First-principles data

Within ωB97M(2)//PBE0-D3(BJ), the gas-phase reaction BF3(AsH3) → BF3 + AsH3 (remark: this method missed its lab check; a ligand is only loosely held) is found to have a bond dissociation enthalpy (BDE) at 298 K of 6.4 kJ/mol.